Simulation summary

W(110), with half a layer of O in threefold hollows (2×1), surface W atom (bonded to 2 O, H and 10 W; 1.2 Å below the adsorbate-free surface's top heavy atom) beside the adsorbed product of the step H2O → OH* + H* (H2O dissociates at a bond to H), coverage 0.88 per nm² by r2SCAN ΔSCF on r2SCAN+rVV10 geometries (remark: its lab check passed, but had no case like this; the product may have lower forms) → W 4f7/2 BE (vs. E_F, one-point calibration to experiment) 31.77 eV, XPS chemical shift of W 4f7/2 from the substrate component 0.38 eV, W 4f7/2 XPS shift due to initial-state effects, measured from the substrate's own peak 0.50 eV, final-state (screening) contribution to the W 4f7/2 binding energy shift from the substrate line -0.12 eV